RbNa₂SbS₄ [I4̄2m, tetragonal]; r²SCAN+rVV10; total magnetic moment per atom: 0.00 Bohr magnetons per atom
CuHgSbTeSe₂ [Cmc2₁, orthorhombic]; r²SCAN+rVV10; volumetric mass density: 6.90 g/cm^3; atomisation energy per atom: 2.74 eV per atom